{"compound": "Ca2IrPd7Al2", "space_group": "Pmmm", "method": "r2SCAN", "remark": "the magnetic order is undecided", "net magnetization [μB/atom]": 0.0}